Computed values

With GGA-PBE, we obtain for AlGa5N3Sb3 (Pm) a volume per atom of 22.8 Å³/atom.

With GGA-PBE, we obtain for GeSiO4 (P321) a volume per atom of 17.3 Å³/atom.